Calculated properties

compound, space group, method, result
BiNiB3O7, Aem2, r2SCAN+U, average on-site IFC (Bi) 199 N/m; average on-site IFC (Ni) 249 N/m; average on-site IFC (B) 470 N/m; average on-site IFC (O) 352 N/m
intermetallic LaCu2, "P6/mmm, #191", DFT (r2SCAN), average on-site IFC (La) 67 N/m; average on-site IFC (Cu) 67 N/m
ordered Mg0.5Zn0.5Te, "Pmn2_1, #31", r2SCAN+rVV10, average on-site IFC (Mg) 86 N/m; average on-site IFC (Zn) 80 N/m; average on-site IFC (Te) 107 N/m
Sr4P2O, Cmce, r2SCAN+rVV10, average on-site IFC (Sr) 86 N/m; average on-site IFC (P) 70 N/m; average on-site IFC (O) 118 N/m
Ge3 O9 Rb1 Ta1, "P-6c2, #188", DFT (r2SCAN), average on-site IFC (Rb) 27 N/m; average on-site IFC (Ge) 600 N/m; average on-site IFC (Ta) 532 N/m; average on-site IFC (O) 285 N/m
BaCa2AgF8 (barium calcium silver fluoride), "P-1, #2", DFT (r2SCAN), average on-site IFC (Ag) 197 N/m; average on-site IFC (Ba) 152 N/m; average on-site IFC (Ca) 114 N/m; average on-site IFC (F) 80 N/m
Bi1 Sb1 Te3, "R3m, #160", r2SCAN+rVV10, average on-site IFC (Bi) 72 N/m; average on-site IFC (Sb) 65 N/m; average on-site IFC (Te) 66 N/m
monoclinic As2Se3, P21/c, r2SCAN+rVV10, average on-site IFC (As) 148 N/m; average on-site IFC (Se) 112 N/m
B2 Ba2 Co1 O6, "C2/m, #12", r2SCAN+U, average on-site IFC (Ba) 121 N/m; average on-site IFC (Co) 143 N/m; average on-site IFC (B) 583 N/m; average on-site IFC (O) 278 N/m
anticotunnite Li2O, -, DFT (r2SCAN), average on-site IFC (Li) 94 N/m; average on-site IFC (O) 146 N/m
D0a TiCu3, -, DFT (r2SCAN), average on-site IFC (Ti) 149 N/m; average on-site IFC (Cu) 111 N/m
Mn1 S6 Te2, "C2/m, #12", r2SCAN+rVV10, average on-site IFC (Mn) 188 N/m; average on-site IFC (Te) 137 N/m; average on-site IFC (S) 98 N/m
S3 Sb1 Sc1, "P2_1/m, #11", r2SCAN+rVV10, average on-site IFC (Sc) 126 N/m; average on-site IFC (Sb) 133 N/m; average on-site IFC (S) 102 N/m
Br1 Cs3 O1, "P6_3/mmc, #194", r2SCAN+rVV10, average on-site IFC (Cs) 40 N/m; average on-site IFC (O) 57 N/m; average on-site IFC (Br) 15 N/m
Ge1 O3 Sr1, "C2/c, #15", DFT (r2SCAN), average on-site IFC (Sr) 123 N/m; average on-site IFC (Ge) 569 N/m; average on-site IFC (O) 236 N/m
Cu3VTe2S2, Cmm2, DFT (r2SCAN), average on-site IFC (Cu) 88 N/m; average on-site IFC (V) 294 N/m; average on-site IFC (Te) 141 N/m; average on-site IFC (S) 164 N/m